Computed values

Cs2U2PuTe6 (C2/m)
functional: r2SCAN+rVV10
electron DOS effective mass: 3.9 m_e
conduction band effective density of states Nc at 300 K: 1.9e+20 cm^-3
E(next same-spin CB) − E(lowest CB): 0.20 eV
energy of the opposite-spin conduction band minimum above the CBM: 1.22 eV
mh*: 3.8 m_e
m*_DOS,h: 6.7 m_e

LaPdP (P6_3/mmc)
functional: r²SCAN
CIELAB lightness L*: 73
a* coordinate in CIELAB color space: 1
b* coordinate in CIELAB colour space: 9
colour coordinate C* (CIELAB): 9

Nb3Fe8Ga (P3m1)
functional: r²SCAN
Ga magnetic moment: -0.07 μB

AcVO3 (Imma)
functional: r2SCAN+U
E_form: -3.26 eV per atom

La4SnSe2S (Imma)
functional: r2SCAN+rVV10
elastic shear modulus: 38.0 GPa
Young's modulus of elasticity: 96.2 GPa
Poisson's ratio: 0.27
calculated density: 6.11 g/cm³
K: 68.3 GPa
universal anisotropy index A^U: 1.8

K3MnN3 (C2/m)
functional: r²SCAN
average Bader charge of K: 0.79 e
average Bader charge of Mn: 1.48 e
average Bader charge of N: -1.29 e

GeB2S4 (Cccm)
functional: r²SCAN
average Bader charge of Ge: 0.98 e
average Bader charge of B: 1.64 e
average Bader charge of S: -1.07 e

Ta6MnAl6 (R-3m)
functional: r²SCAN
electron occupation of the 5d subshell per tantalum atom: 4.1
barycentre of the filled part of the Ta 5d band referenced to the Fermi energy: -2.17 eV
electron occupation of the 3d subshell per manganese atom: 5.8
barycentre of the filled part of the Mn 3d band referenced to the Fermi energy: -2.49 eV
electron occupation of the 3p subshell per aluminum atom: 2.4
barycentre of the filled part of the Al 3p band referenced to the Fermi energy: -3.93 eV